Calculated properties

CuZnIn [F-43m] / HSE06 / minimum optical phonon frequency ω_min at the Γ point (imaginary modes negative): 122.8 cm-1
HgMg₄S₅ [I4̄m2] / HSE06 / atomic volume: 23 Å^3/atom